Calculated properties

At the DD-r2SCAN level, zirconium-site strontium in monoclinic ZrO2 (P21/c, no. 14) (N↑ − N↓ equivalent to 2 μB at q = +2 and 1 μB at q = +1, higher-lying local minimum at q = +1) (remark: the same atoms are lower as another defect) shows a mass-weighted displacement ΔQ between charge states +2 and +1 of 2.77 amu^½ Å and a ΔR_max between charge states +2 and +1 of 0.17 angstrom.
According to HISS, nitrogen substituting for carbon with added hydrogen close to the interface of SiO2 with the (0001) and (000-1) faces of 4H-SiC (depth 3.9 Å in the 4H-SiC, SiO2 on Si-face (0001), interface 1) (remark: one site in one model; the passivant doesn't stay bonded at the defect; not checked against measurements) has a binding energy of H relative to a free H atom (positive if bound), charge state 0 before and after binding of 2.37 eV, a H binding energy Eb (free-atom reference, positive if bound, EF at 4H-SiC midgap) of 0.48 eV and an E_bind(H) (isolated-atom reference, exothermic positive, EF = E_CBM of 4H-SiC) of 2.19 eV.
According to LAK on r2SCAN geometries, an H atom (neighbours In at 1.80 Å (which has 5 O), In at 2.36 Å (5 O); nearest O at 2.77 and 2.83 Å) at an O vacancy holding one H (charge +1; as H on metal; the missing O was bonded to 3 In; nearest metals In at 2.0 Å, In at 2.5 Å, In at 3.2 Å, In at 3.3 Å and Ga at 3.5 Å) in amorphous InGaZnO_x (In/Ga/Zn molar ratio 3/2/1) (remark: such values missed their lab check, which had only other elements; a learned potential made the glass) has a quadrupolar coupling C_Q(²H) of 0.045 MHz and a quadrupolar asymmetry parameter ηQ of 0.26.
At the collision-limit rate theory on CCSD(T)//ωB97X-D3(BJ) level, the vapor-phase ligand metathesis of TiHCl3 with BH3 giving TiH2Cl2 and BH2Cl (remark: not checked against measurements; no saddle was found, and the real rate may be far lower; the pair may be trapped as a complex) shows a log10 of an upper bound on the high-pressure-limit rate coefficient in cm³ molecule⁻¹ s⁻¹ at 100 °C of -23.1, a log10 of an upper bound on the high-pressure-limit rate coefficient in cm³ molecule⁻¹ s⁻¹ at 200 °C of -19.9, a log10 of an upper bound on the high-pressure-limit rate coefficient in cm³ molecule⁻¹ s⁻¹ at 300 °C of -17.8 and a log10 of an upper bound on the high-pressure-limit rate coefficient in cm³ molecule⁻¹ s⁻¹ at 400 °C of -16.3.